Relaxed structures from a DFT study of a Si vacancy near the interface of Si3N4 on Si(111)

They can include metastable forms and reference structures, such as a clean host or a free molecule. Learned potentials proposed many of the starting structures, and made any amorphous part.

A periodic cell (H25N83Si171, charge -2), relaxed in r2SCAN:
279
Lattice="11.5491 0 0 0 13.3358 0 -0.9832 0.6514 26.3475" pbc="T T T"
Si 1.592 3.386 0.507
Si 7.404 6.505 0.466
Si 11.114 6.681 0.493
Si 3.595 6.92 0.58
Si 11.209 0.31 0.74
Si 5.255 3.598 0.714
Si 1.771 10.179 0.673
Si 5.674 10.21 0.721
Si 3.48 0.186 0.775
Si 9.304 10.235 0.942
Si 9.319 3.385 1.014
Si 7.473 0.191 1.159
Si 1.614 5.687 1.199
Si 11.298 8.995 1.297
Si 7.454 8.854 1.408
Si 3.671 9.095 1.467
Si 1.559 12.395 1.501
Si 3.464 2.381 1.588
Si 7.235 2.482 1.638
Si 9.283 5.658 1.627
Si 5.421 5.755 1.55
Si 5.451 12.408 1.565
Si 11.299 2.409 1.735
Si 9.413 12.421 1.819
Si 1.62 5.684 3.689
Si 11.29 9.004 3.747
Si 3.61 9.044 3.827
Si 7.417 8.982 3.817
Si 3.521 2.388 3.935
Si 5.471 5.734 3.922
Si 1.6 12.392 3.875
Si 5.454 12.419 3.914
Si 7.334 2.427 3.985
Si 11.262 2.38 4.046
Si 9.265 5.688 3.99
Si 9.392 12.396 4.101
Si 1.663 7.897 4.557
Si 9.359 7.936 4.649
Si 3.542 11.262 4.617
Si 7.388 11.253 4.63
Si 3.514 4.618 4.656
Si 11.254 4.627 4.684
Si 5.494 7.946 4.701
Si 11.298 11.208 4.701
Si 1.63 1.253 4.761
Si 5.439 1.294 4.768
Si 9.284 1.309 4.781
Si 7.323 4.6 4.856
Si 3.518 4.581 7.037
Si 1.667 7.889 6.953
Si 9.327 7.918 7.014
Si 3.554 11.247 6.958
Si 7.374 11.296 7.01
Si 11.277 11.263 7.04
Si 1.639 1.263 7.105
Si 5.434 1.33 7.13
Si 9.277 1.29 7.132
Si 11.188 4.594 7.054
Si 5.486 7.936 7.055
Si 7.227 4.537 7.254
Si 1.652 10.126 7.722
Si 9.311 10.166 7.727
Si 1.572 3.515 7.846
Si -0.272 6.817 7.774
Si 3.573 6.789 7.835
Si 7.391 6.81 7.847
Si 5.469 10.171 7.811
Si 3.566 13.429 7.803
Si 9.244 3.498 7.93
Si 7.339 13.514 7.917
Si 11.238 13.514 7.851
Si 5.237 3.453 8.221
Si 1.698 10.183 10.043
Si 9.364 10.207 10.048
Si -0.208 6.798 10.122
Si 3.627 13.494 10.133
Si 1.768 3.491 10.207
Si 3.733 6.744 10.206
Si 7.398 6.851 10.192
Si 5.499 10.189 10.176
Si -0.27 13.575 10.222
Si 9.264 3.458 10.305
Si 7.382 13.574 10.319
Si 3.946 2.458 10.53
Si -0.242 9.072 10.705
Si 3.567 9 10.821
Si 7.466 9.086 10.837
Si 1.683 12.405 10.849
Si 9.358 5.743 10.864
Si 9.353 12.402 10.88
Si 5.643 5.532 11.017
Si 1.744 5.741 10.977
Si -0.254 2.479 11.085
Si 5.471 12.367 11.094
Si 7.258 2.46 11.228
Si 3.761 2.41 12.923
Si -0.25 9.085 12.994
Si 3.509 9.045 13.136
Si 9.382 5.808 13.185
Si 7.42 9.092 13.153
Si 9.398 12.361 13.202
Si 1.695 12.457 13.178
Si 1.818 5.796 13.372
Si -0.247 2.572 13.507
Si 5.647 5.749 13.466
Si 5.42 12.33 13.533
Si 7.542 2.304 13.633
Si 1.767 1.407 13.871
Si 9.388 8.052 13.865
Si -0.179 11.264 13.871
Si 3.717 4.487 14.027
Si 5.466 8.078 13.986
Si 7.468 11.256 14.017
Si 1.561 8.056 14.055
Si -0.215 5.034 14.177
Si 3.412 11.128 14.152
Si 9.581 1.079 14.295
Si 5.38 1.238 14.286
Si 7.651 4.662 14.329
H 7.644 11.061 15.493
N 2.029 1.464 15.603
N 3.576 3.882 15.642
N 9.7 8.226 15.593
N 5.406 8.712 15.613
N 0.163 11.213 15.619
H 7.163 2.152 15.789
N -0.515 5.873 15.814
N 1.064 8.427 15.795
N 3.018 10.468 15.811
N 9.901 13.591 15.866
N 4.817 1.236 16.035
N 8.103 4.834 16.043
H 9.408 9.13 15.956
H 1.674 0.696 16.171
Si 3.386 2.247 16.249
H 6.169 8.383 16.201
Si -0.399 7.614 16.297
Si 1.349 10.106 16.307
H -0.309 3.151 16.615
Si 9.736 5.017 16.617
Si 4.323 9.583 16.609
Si -0.546 12.401 16.648
N 7.184 2.262 16.805
N 10.282 3.392 16.84
Si 4.039 4.393 17.238
Si 8.806 13.364 17.189
Si 5.971 1.159 17.341
Si 7.118 3.954 17.253
N 7.079 13.017 17.262
N 5.638 4.614 17.52
H 3.239 7.648 17.491
H 8.198 7.847 17.535
H 2.001 5.442 17.636
H 3.542 12.433 17.583
N 5.245 10.575 17.672
N 9.713 11.914 17.674
N 0.711 13.052 17.694
N 3.264 2.863 17.846
N 3.678 8.517 17.783
N 2.938 5.519 18.016
N 10.86 8.158 18.047
N 1.014 10.403 18.02
Si 6.638 11.511 18.024
H 0.459 0.616 18.091
N 9.612 5.804 18.155
Si 9.651 2.726 18.272
N 9.403 1.051 18.433
Si 9.299 7.428 18.391
N 7.875 10.366 18.529
N 3.248 12.161 18.516
N 8.182 3.621 18.644
Si 1.58 11.937 18.698
H 10.214 5.41 18.87
N 5.144 1.433 18.996
Si 0.105 9.342 19.033
H 0.175 3.513 19.146
Si 9.27 11.22 19.136
Si 4.482 11.155 19.17
Si 4.449 8.377 19.29
Si 3.766 2.551 19.412
N -0.59 2.912 19.423
N 6.143 8.118 19.367
H 7.348 1.071 19.544
N 5.913 12.07 19.477
Si 3.08 5.57 19.725
Si 7.363 9.257 19.673
Si 8.711 0.673 19.937
H 1.656 1.672 19.909
N 8.492 7.777 19.991
N 10.363 10.158 20.011
N 3.714 7.118 20.134
Si 7.797 4.186 20.171
Si 5.598 13.59 20.155
N 4.064 4.154 20.255
N 6.608 5.42 20.288
N 4.146 9.813 20.26
N 8.616 12.334 20.313
N 1.198 9.001 20.356
N 1.517 11.968 20.437
N 2.444 1.979 20.474
N 1.526 6.104 20.531
Si 6.842 7.017 20.467
Si 2.212 7.683 20.827
H 9.099 7.878 20.812
N 9.284 4.527 20.948
Si 10.381 3.168 20.992
N 9.182 1.822 21.156
N 6.777 3.243 21.231
Si 5.503 4.411 21.212
N 7.213 9.939 21.212
N 4.383 12.96 21.255
Si 1.37 10.492 21.369
N 6.578 0.66 21.563
Si 2.781 12.512 21.608
Si 7.753 11.555 21.707
N 0.335 3.914 21.793
Si 10.224 10.103 21.787
Si 0.666 5.575 21.907
Si 7.618 1.966 21.97
Si 3.78 9.648 22.028
N 6.535 7.361 22.14
Si 2.071 1.963 22.193
N 2.754 10.936 22.332
N 2.745 8.253 22.375
Si 9.425 5.039 22.538
N -0.838 6.206 22.537
Si 6.612 8.982 22.545
N 0.161 10.439 22.522
N 9.13 11.172 22.601
Si 5.497 13.144 22.564
N 9.617 8.7 22.763
N 2.426 13.678 22.755
N 5.177 4.995 22.859
N 6.54 11.898 23.006
H 2.618 5.497 23.087
N 5.088 9.557 23.064
N 0.597 1.917 23.19
N 3.328 2.698 23.236
N 8.048 5.511 23.329
N 1.696 5.888 23.281
N 9.949 3.627 23.428
Si 6.45 6.117 23.387
Si 0.096 3.521 23.497
N 7.813 1.906 23.669
Si 10.484 7.478 23.666
Si 1.983 7.548 23.777
Si 8.913 9.929 23.794
Si 3.294 1.078 24.02
Si 4.382 3.86 23.996
N 4.962 13.915 24.002
N 0.432 8.21 24.135
N 7.295 9.54 24.081
Si 5.95 10.662 24.073
Si 0.202 9.95 24.183
Si 6.353 1.536 24.558
Si 9.117 2.676 24.599
Si 0.583 1.704 24.901
N 5.599 2.996 24.859
N 10.18 10.17 24.905
Si 8.337 5.707 25.017
H 3.918 7.938 24.989
H 2.045 11.178 24.998
N 9.668 6.879 25.142
N 0.632 3.484 25.169
H 6.273 3.671 25.218
N 6.711 6.455 25.153
N 2.96 7.659 25.181
H 4.949 12.261 25.227
H 3.305 5.532 25.328
N 1.135 10.834 25.279
H 10.139 11.084 25.338
N 2.162 0.989 25.378
N 10.342 1.469 25.355
N 3.854 4.683 25.392
N 5.058 11.257 25.38
N 8.517 4.038 25.608
H 7.665 13.347 25.616
H 8.138 11.272 25.848
N 7.056 0.78 25.87

A periodic cell (H25N83Si171, charge -1, net moment 1 μB), relaxed in r2SCAN:
279
Lattice="11.5491 0 0 0 13.3358 0 -0.9832 0.6514 26.3475" pbc="T T T"
Si 1.585 3.377 0.505
Si 7.397 6.494 0.466
Si 11.105 6.673 0.5
Si 3.589 6.911 0.58
Si 11.202 0.3 0.735
Si 5.249 3.589 0.709
Si 1.768 10.169 0.673
Si 5.67 10.2 0.716
Si 3.472 0.175 0.77
Si 9.298 10.224 0.941
Si 9.313 3.376 1.013
Si 7.467 0.18 1.157
Si 1.608 5.676 1.197
Si 11.293 8.985 1.292
Si 7.448 8.842 1.405
Si 3.667 9.084 1.465
Si 1.551 12.384 1.496
Si 3.457 2.37 1.578
Si 7.228 2.473 1.631
Si 9.269 5.645 1.638
Si 5.414 5.743 1.551
Si 5.444 12.396 1.554
Si 11.291 2.399 1.73
Si 9.406 12.41 1.815
Si 1.603 5.67 3.684
Si 11.28 8.984 3.746
Si 3.602 9.025 3.824
Si 7.407 8.964 3.814
Si 3.507 2.369 3.922
Si 5.455 5.716 3.923
Si 1.589 12.373 3.869
Si 5.445 12.391 3.898
Si 7.329 2.407 3.977
Si 11.251 2.365 4.04
Si 9.24 5.67 4.002
Si 9.384 12.377 4.097
Si 3.498 4.597 4.646
Si 1.655 7.88 4.554
Si 3.532 11.243 4.608
Si 7.38 11.235 4.625
Si 1.618 1.236 4.75
Si 5.429 1.268 4.728
Si 11.235 4.613 4.674
Si 5.485 7.928 4.702
Si 9.345 7.919 4.653
Si 11.289 11.188 4.697
Si 9.277 1.29 4.774
Si 7.291 4.568 4.873
Si 3.544 11.214 6.947
Si 3.477 4.558 7.029
Si 11.159 4.588 7.037
Si 1.659 7.864 6.951
Si 9.312 7.897 7.018
Si 11.27 11.237 7.036
Si 7.368 11.273 7.005
Si 1.623 1.246 7.091
Si 5.425 1.248 7.078
Si 9.273 1.268 7.124
Si 5.476 7.917 7.056
Si 7.205 4.501 7.291
Si 1.647 10.099 7.718
Si 9.302 10.148 7.729
Si 1.53 3.5 7.829
Si -0.284 6.805 7.773
Si 3.57 6.762 7.837
Si 5.462 10.155 7.811
Si 3.546 13.397 7.777
Si 11.232 13.49 7.844
Si 9.24 3.473 7.931
Si 7.371 6.783 7.857
Si 7.341 13.491 7.911
Si 5.179 3.34 8.151
Si 1.722 10.18 10.036
Si 9.353 10.214 10.05
Si -0.213 6.833 10.118
Si 3.653 13.531 10.098
Si 1.709 3.522 10.185
Si 3.715 6.721 10.21
Si 7.409 6.827 10.2
Si 5.501 10.198 10.174
Si -0.26 13.563 10.213
Si 7.38 0.267 10.313
Si 9.325 3.47 10.299
Si 3.88 2.537 10.464
Si -0.237 9.104 10.709
Si 3.586 8.99 10.834
Si 7.461 9.081 10.847
Si 1.716 12.421 10.836
Si 9.382 5.749 10.878
Si 9.35 12.418 10.883
Si 1.717 5.758 10.989
Si -0.238 2.462 11.097
Si 5.477 12.392 11.093
Si 7.362 2.498 11.239
Si 5.638 5.599 11.152
Si 3.802 2.46 12.89
Si -0.242 9.106 12.997
Si 3.514 9.058 13.148
Si 9.392 5.825 13.198
Si 7.431 9.11 13.16
Si 9.405 12.38 13.204
Si 1.71 12.47 13.163
Si 1.816 5.817 13.379
Si -0.228 2.587 13.514
Si 5.426 12.35 13.53
Si 7.567 2.33 13.642
Si 5.655 5.778 13.561
Si 1.794 1.424 13.836
Si 9.399 8.071 13.871
Si -0.169 11.285 13.87
Si 3.714 4.512 14.038
Si 5.477 8.116 14.009
Si 7.476 11.278 14.015
Si 1.563 8.076 14.063
Si -0.208 5.05 14.194
Si 3.42 11.147 14.156
Si 9.602 1.092 14.304
Si 5.402 1.261 14.275
Si 7.672 4.68 14.356
H 7.646 11.079 15.488
N 2.06 1.456 15.566
N 3.565 3.887 15.637
N 9.709 8.239 15.595
N 5.428 8.759 15.623
N 0.172 11.233 15.613
H 7.168 2.162 15.788
N -0.506 5.883 15.825
N 1.068 8.443 15.796
N 3.023 10.485 15.81
N 9.907 13.602 15.868
N 4.836 1.257 16.02
H 9.408 9.136 15.968
H 1.725 0.662 16.11
N 8.121 4.844 16.06
Si 3.396 2.251 16.242
H 6.205 8.458 16.207
Si -0.394 7.628 16.307
Si 1.352 10.123 16.31
H -0.288 3.163 16.645
Si 9.754 5.022 16.639
Si 4.325 9.605 16.621
Si -0.538 12.414 16.654
N 7.2 2.266 16.803
N 10.294 3.393 16.844
Si 4.037 4.396 17.237
Si 8.809 13.37 17.193
Si 5.981 1.166 17.341
Si 7.125 3.957 17.259
N 7.083 13.022 17.261
N 5.639 4.614 17.501
H 3.235 7.662 17.487
H 8.21 7.834 17.534
H 2 5.445 17.635
H 3.55 12.443 17.594
N 5.245 10.589 17.684
N 9.719 11.919 17.673
N 0.725 13.062 17.69
N 3.265 2.861 17.838
N 3.677 8.529 17.782
N 2.938 5.52 18.014
N 10.865 8.167 18.048
N 1.012 10.417 18.018
Si 6.642 11.52 18.032
H 0.499 0.642 18.065
N 9.633 5.806 18.175
Si 9.656 2.728 18.278
N 9.405 1.054 18.437
Si 9.308 7.428 18.403
N 7.879 10.369 18.528
N 3.252 12.171 18.526
N 8.185 3.625 18.647
Si 1.585 11.947 18.703
H 10.223 5.408 18.897
N 5.147 1.438 18.989
Si 0.109 9.35 19.035
Si 9.274 11.224 19.137
H 0.182 3.51 19.156
Si 4.487 11.166 19.186
Si 4.45 8.384 19.29
Si 3.764 2.554 19.409
N -0.589 2.914 19.428
N 6.144 8.122 19.364
H 7.349 1.071 19.546
N 5.923 12.078 19.486
Si 3.078 5.574 19.724
Si 7.365 9.26 19.672
Si 8.713 0.675 19.942
H 1.674 1.628 19.913
N 8.493 7.78 19.994
N 10.365 10.161 20.013
N 3.712 7.123 20.13
N 4.064 4.156 20.249
Si 7.798 4.191 20.175
Si 5.6 13.599 20.156
N 6.606 5.422 20.282
N 4.148 9.817 20.265
N 8.619 12.336 20.315
N 1.202 9.006 20.354
N 1.515 11.972 20.439
N 2.446 1.985 20.47
N 1.526 6.106 20.533
Si 6.839 7.02 20.465
Si 2.212 7.686 20.828
H 9.095 7.882 20.819
N 9.286 4.53 20.95
Si 10.382 3.169 20.997
N 9.181 1.825 21.16
N 6.778 3.248 21.232
Si 5.502 4.414 21.209
N 7.215 9.939 21.212
N 4.382 12.959 21.251
Si 1.37 10.495 21.372
N 6.572 0.669 21.566
Si 2.78 12.514 21.61
Si 7.755 11.554 21.708
N 0.337 3.914 21.795
Si 10.225 10.102 21.79
Si 0.667 5.576 21.91
Si 7.616 1.97 21.972
Si 3.779 9.65 22.031
N 6.533 7.361 22.139
Si 2.068 1.967 22.19
N 2.754 10.939 22.335
N 2.743 8.255 22.377
Si 9.424 5.041 22.539
N -0.837 6.205 22.544
Si 6.611 8.982 22.544
N 0.161 10.435 22.525
N 9.131 11.171 22.603
Si 5.495 13.144 22.562
N 9.616 8.698 22.768
N 2.422 13.682 22.751
N 5.174 4.995 22.858
N 6.54 11.9 23.004
H 2.62 5.5 23.087
N 5.088 9.557 23.064
N 0.593 1.917 23.188
N 3.324 2.699 23.236
N 8.045 5.512 23.328
N 1.697 5.888 23.284
N 9.947 3.627 23.429
Si 6.446 6.118 23.385
Si 0.094 3.522 23.498
N 7.809 1.908 23.671
Si 10.482 7.476 23.672
Si 1.981 7.548 23.779
Si 8.912 9.928 23.796
Si 3.291 1.078 24.017
Si 4.38 3.859 23.994
N 4.958 13.913 24.002
N 0.43 8.207 24.143
N 7.294 9.54 24.081
Si 5.951 10.663 24.071
Si 0.2 9.947 24.186
Si 6.349 1.535 24.558
Si 9.113 2.675 24.598
Si 0.578 1.7 24.896
N 5.595 2.996 24.861
N 10.178 10.172 24.91
Si 8.332 5.704 25.014
H 3.916 7.932 24.994
H 2.045 11.174 25.003
N 9.662 6.875 25.15
N 0.628 3.479 25.17
H 6.274 3.67 25.211
N 6.707 6.45 25.155
N 2.958 7.653 25.184
H 4.942 12.256 25.226
H 3.299 5.529 25.328
N 1.135 10.828 25.284
H 10.138 11.092 25.332
N 2.156 0.983 25.375
N 10.338 1.464 25.355
N 3.85 4.681 25.391
N 5.056 11.253 25.379
N 8.514 4.037 25.609
H 7.655 13.34 25.611
H 8.13 11.262 25.85
N 7.052 0.776 25.869

A periodic cell (H25N83Si171), relaxed in r2SCAN:
279
Lattice="11.5491 0 0 0 13.3358 0 -0.9832 0.6514 26.3475" pbc="T T T"
Si 1.584 3.377 0.501
Si 7.397 6.494 0.463
Si 11.104 6.673 0.496
Si 3.589 6.912 0.576
Si 11.2 0.3 0.733
Si 5.248 3.589 0.704
Si 1.768 10.169 0.67
Si 5.67 10.2 0.714
Si 3.469 0.174 0.765
Si 9.297 10.223 0.939
Si 9.312 3.377 1.011
Si 7.465 0.179 1.155
Si 1.607 5.676 1.19
Si 11.293 8.986 1.281
Si 7.448 8.841 1.401
Si 5.412 5.742 1.546
Si 3.667 9.084 1.461
Si 1.548 12.383 1.492
Si 3.455 2.369 1.569
Si 7.227 2.473 1.625
Si 9.267 5.647 1.635
Si 5.441 12.396 1.55
Si 11.29 2.398 1.725
Si 9.405 12.409 1.812
Si 1.601 5.668 3.673
Si 11.282 8.982 3.74
Si 3.603 9.022 3.818
Si 7.407 8.964 3.81
Si 3.501 2.365 3.91
Si 5.452 5.715 3.917
Si 1.587 12.37 3.864
Si 5.442 12.389 3.893
Si 7.327 2.404 3.97
Si 11.247 2.365 4.034
Si 9.238 5.672 3.998
Si 9.384 12.373 4.094
Si 1.659 7.875 4.547
Si 3.494 4.591 4.632
Si 9.346 7.921 4.649
Si 3.53 11.239 4.601
Si 7.378 11.235 4.62
Si 1.613 1.233 4.741
Si 5.423 1.268 4.714
Si 11.233 4.614 4.662
Si 5.486 7.926 4.697
Si 11.289 11.183 4.694
Si 9.274 1.287 4.767
Si 7.287 4.565 4.862
Si 1.666 7.856 6.944
Si 3.543 11.206 6.938
Si 3.467 4.549 7.014
Si 11.157 4.593 7.023
Si 9.317 7.9 7.013
Si 11.272 11.23 7.034
Si 7.364 11.272 7
Si 1.615 1.241 7.082
Si 5.413 1.24 7.062
Si 9.273 1.265 7.116
Si 5.48 7.913 7.052
Si 7.201 4.497 7.279
Si 1.651 10.088 7.714
Si 9.299 10.151 7.73
Si 1.52 3.496 7.821
Si 3.581 6.747 7.829
Si -0.278 6.807 7.767
Si 7.378 6.779 7.845
Si 5.461 10.151 7.807
Si 3.537 13.389 7.765
Si 11.229 13.482 7.837
Si 9.24 3.473 7.91
Si 7.332 13.498 7.896
Si 5.169 3.331 8.131
Si 1.743 10.137 10.031
Si 9.335 10.239 10.05
Si -0.187 6.859 10.109
Si 3.626 13.506 10.085
Si 1.669 3.528 10.179
Si 3.756 6.641 10.201
Si 7.46 6.824 10.185
Si 5.506 10.193 10.169
Si -0.264 13.543 10.203
Si 7.322 0.317 10.294
Si 9.358 3.496 10.271
Si 3.817 2.505 10.46
Si -0.24 9.128 10.716
Si 3.626 8.939 10.844
Si 1.713 12.383 10.84
Si 9.433 5.762 10.887
Si 7.463 9.082 10.86
Si 9.32 12.46 10.893
Si 1.729 5.758 10.998
Si -0.241 2.434 11.109
Si 5.459 12.397 11.099
Si 5.744 5.564 11.198
Si 7.409 2.576 11.259
Si 3.793 2.459 12.889
Si -0.237 9.111 13.001
Si 9.4 5.829 13.207
Si 3.518 9.054 13.154
Si 7.438 9.115 13.17
Si 9.403 12.383 13.209
Si 1.712 12.465 13.163
Si 1.82 5.824 13.386
Si -0.223 2.592 13.524
Si 5.425 12.352 13.534
Si 5.669 5.77 13.593
Si 7.556 2.356 13.664
Si 1.794 1.417 13.842
Si 9.407 8.076 13.879
Si -0.167 11.288 13.875
Si 3.711 4.511 14.042
Si 5.483 8.128 14.017
Si 7.475 11.284 14.022
Si 1.566 8.081 14.072
Si -0.201 5.059 14.211
Si 3.421 11.147 14.161
Si 9.615 1.093 14.304
Si 5.393 1.264 14.279
Si 7.686 4.695 14.384
H 7.645 11.082 15.494
N 2.064 1.453 15.566
N 3.563 3.888 15.636
N 9.714 8.24 15.598
N 5.429 8.743 15.635
N 0.174 11.242 15.614
H 7.138 2.177 15.788
N -0.496 5.884 15.835
N 1.068 8.449 15.797
N 3.025 10.482 15.806
N 9.899 13.609 15.866
N 4.839 1.264 16.016
H 9.397 9.126 15.982
H 1.708 0.677 16.125
N 8.136 4.85 16.077
Si 3.395 2.253 16.246
H 6.2 8.436 16.225
Si -0.39 7.632 16.319
Si 1.352 10.129 16.314
Si 4.325 9.601 16.629
H -0.273 3.168 16.674
Si 9.769 5.021 16.66
Si -0.541 12.419 16.659
N 7.2 2.268 16.802
N 10.303 3.389 16.849
Si 4.036 4.4 17.24
Si 8.803 13.373 17.195
Si 5.981 1.168 17.346
Si 7.129 3.959 17.269
N 7.078 13.023 17.257
N 5.641 4.62 17.486
H 3.235 7.659 17.493
H 8.221 7.818 17.537
H 1.999 5.444 17.638
H 3.549 12.442 17.59
N 5.243 10.59 17.682
N 9.713 11.922 17.668
N 0.72 13.071 17.692
N 3.268 2.865 17.837
N 3.673 8.529 17.785
N 2.938 5.524 18.014
N 10.867 8.169 18.05
N 1.01 10.422 18.017
Si 6.64 11.519 18.034
H 0.472 0.637 18.089
N 9.652 5.802 18.193
Si 9.659 2.726 18.285
N 9.403 1.054 18.437
Si 9.314 7.424 18.417
N 7.878 10.368 18.525
N 3.251 12.172 18.523
N 8.186 3.623 18.65
Si 1.583 11.952 18.705
H 10.226 5.399 18.925
N 5.145 1.439 18.986
Si 0.11 9.354 19.039
Si 9.272 11.224 19.137
H 0.186 3.503 19.167
Si 4.485 11.168 19.188
Si 4.449 8.386 19.295
Si 3.762 2.556 19.412
N -0.588 2.91 19.435
N 6.144 8.122 19.362
H 7.347 1.071 19.544
N 5.921 12.08 19.483
Si 3.077 5.577 19.727
Si 7.363 9.261 19.673
Si 8.71 0.675 19.945
H 1.681 1.611 19.913
N 8.494 7.782 19.999
N 10.365 10.163 20.011
N 3.712 7.124 20.133
N 4.064 4.158 20.246
Si 7.799 4.191 20.18
Si 5.598 13.6 20.157
N 6.606 5.422 20.28
N 4.148 9.819 20.265
N 8.616 12.335 20.313
N 1.204 9.009 20.353
N 1.513 11.975 20.439
N 2.445 1.988 20.468
N 1.525 6.108 20.532
Si 6.837 7.02 20.466
Si 2.211 7.687 20.829
H 9.091 7.885 20.827
N 9.287 4.53 20.95
Si 10.381 3.166 21.005
N 9.178 1.824 21.161
N 6.776 3.248 21.233
Si 5.502 4.415 21.21
N 7.213 9.941 21.212
N 4.381 12.959 21.249
Si 1.369 10.497 21.373
N 6.571 0.669 21.565
Si 2.779 12.516 21.61
Si 7.754 11.554 21.71
N 0.339 3.915 21.796
Si 10.224 10.104 21.79
Si 0.667 5.577 21.91
Si 7.613 1.97 21.974
Si 3.777 9.652 22.034
N 6.531 7.362 22.138
Si 2.064 1.971 22.189
N 2.753 10.942 22.335
N 2.74 8.257 22.378
Si 9.424 5.043 22.539
N -0.838 6.206 22.543
Si 6.61 8.982 22.545
N 0.161 10.436 22.525
N 9.13 11.172 22.603
Si 5.493 13.144 22.562
N 2.42 13.685 22.748
N 9.616 8.7 22.767
N 5.172 4.995 22.857
N 6.539 11.901 23.005
H 2.62 5.501 23.089
N 5.087 9.558 23.065
N 0.589 1.917 23.186
N 3.32 2.701 23.236
N 8.044 5.513 23.326
N 1.696 5.889 23.284
N 9.946 3.626 23.426
Si 6.444 6.118 23.384
Si 0.093 3.522 23.498
N 7.806 1.909 23.672
Si 10.482 7.477 23.671
Si 1.98 7.549 23.779
Si 8.911 9.929 23.796
Si 3.288 1.079 24.015
Si 4.377 3.86 23.993
N 4.955 13.914 24.001
N 0.428 8.209 24.145
N 7.293 9.541 24.082
Si 5.95 10.664 24.071
Si 0.199 9.948 24.185
Si 6.345 1.536 24.559
Si 9.111 2.675 24.596
Si 0.575 1.697 24.894
N 5.591 2.997 24.864
N 10.178 10.175 24.912
Si 8.331 5.704 25.01
H 3.914 7.94 24.992
H 2.044 11.178 24.999
N 9.661 6.876 25.149
N 0.625 3.477 25.17
H 6.273 3.671 25.209
N 6.706 6.45 25.155
N 2.958 7.655 25.183
H 4.938 12.257 25.224
H 3.299 5.533 25.325
N 1.136 10.829 25.282
H 10.139 11.102 25.32
N 2.153 0.981 25.372
N 10.335 1.464 25.354
N 3.848 4.684 25.39
N 5.057 11.254 25.379
N 8.514 4.039 25.608
H 7.652 13.339 25.608
H 8.126 11.263 25.849
N 7.049 0.774 25.868
